DFT results

* niobium chromium nitride NbCrN (#129), (100) face, 6.0 Å thick: r2SCAN meta-GGA DOS near EF (about ±0.2 eV) 0.744 states/eV per atom
* zirconium titanium nitride ZrTiN (#65): DFT (PBE) DOS near EF (about ±0.2 eV) 0.543 states/eV per atom, isotropic shear modulus μ (Hill approximation) 104.5 GPa, Young's modulus (Voigt–Reuss–Hill average) 264.1 GPa